Computed values

crystal & space group & functional & calculated band gap [eV] \\
\hline
TaS2 & R-3m & HSE06+D3(BJ) & 0.0 \\